First-principles data

## Lu₂TiO₅ (space group C2/c)
r2SCAN results
r2SCAN gap without the coupling: 3.31 eV